Within PBE, Ga3Pt2 [P-3m1] (under biaxial strain of -0.75% in the (0001) plane) is found to have a density of states within about 0.2 eV of the Fermi energy of 0.225 states/eV per atom.
SnSi5 [I-4m2] (under biaxial strain of -1.5% in the (001) plane) was studied in LDA, where its strain energy equals 4.708 meV/atom and its mean biaxial stress (tension positive) equals -2.295 GPa.